DFT results

Formula & Symmetry & Theory & Remark & Result \\
\hline
InAlSb2 & P3m1 & WC & - & m_h* (harmonic average over directions) 0.087 m₀ \\
vacancy-ordered double perovskite Cs2SnI6 & - & PBE+D3(BJ) & without LO-TO splitting & highest-frequency Γ mode without LO–TO splitting 154 cm⁻¹ \\